Formula; Symmetry; Method; Remark; Result
CsCdAs; P4/nmm, tetragonal; r2SCAN; -; hole effective mass (harmonic mean over directions) 0.464 m_e
In2Ga2STe3; P3m1, trigonal; r2SCAN+D4; -; hole effective mass (harmonic mean over directions) 0.221 m_e
Cd2Zn2SSe3; R3m, rhombohedral; PBEsol; -; "hole effective mass (harmonic mean over directions) 0.209 m_e; polycrystalline shear modulus in the Voigt-Reuss-Hill approximation 20.35 GPa; VRH Young's modulus 54.71 GPa; elastic stiffness c11 87.41 GPa; elastic stiffness c12 41.73 GPa"
Na2MgGeTe4; I-42m, tetragonal; r2SCAN; -; hole effective mass (harmonic mean over directions) 0.698 m_e
ZrSnS4; I-4, tetragonal; r2SCAN; doubtful; hole effective mass (harmonic mean over directions) 1.338 m_e
Cd2GeSe4; I-42m; mTASK; -; hole effective mass (harmonic mean over directions) 0.817 m_e
Cd2Zr3O8; C2/m; r2SCAN; doubtful; hole effective mass (harmonic mean over directions) 1.781 m_e
NaLiAl2Te4; I-4, tetragonal; r2SCAN; -; hole effective mass (harmonic mean over directions) 0.535 m_e
GaAl2P2N; Imm2, orthorhombic; r2SCAN; -; hole effective mass (harmonic mean over directions) 0.353 m_e
Cs4Mg2Zn2As3P; Fmm2; OFR2; doubtful; hole effective mass (harmonic mean over directions) 0.590 m_e
Ca6SnO8; Fm-3m, cubic; PBEsol; -; "hole effective mass (harmonic mean over directions) 1.049 m_e; polycrystalline shear modulus in the Voigt-Reuss-Hill approximation 68.22 GPa; VRH Young's modulus 168.4 GPa; elastic stiffness c11 199.6 GPa; elastic stiffness c12 58.75 GPa"
LaCdAsO; P4/nmm; PBEsol; -; "hole effective mass (harmonic mean over directions) 0.289 m_e; polycrystalline shear modulus in the Voigt-Reuss-Hill approximation 38.96 GPa; VRH Young's modulus 98.68 GPa; elastic stiffness c11 157.2 GPa; elastic stiffness c12 41.17 GPa"
KAg3HfSe4; P-43m, cubic; r2SCAN; -; hole effective mass (harmonic mean over directions) 0.712 m_e
Ba3Sc2Cu2O5S2; I4/mmm, tetragonal; r2SCAN; -; hole effective mass (harmonic mean over directions) 1.262 m_e
CaV2PdO8; P-3, trigonal; PBEsol; doubtful: two programs disagree under PBEsol; hole effective mass (harmonic mean over directions) 3.590 m_e
SrPtAs2O8; C2/m, monoclinic; LDA; doubtful; hole effective mass (harmonic mean over directions) 2.551 m_e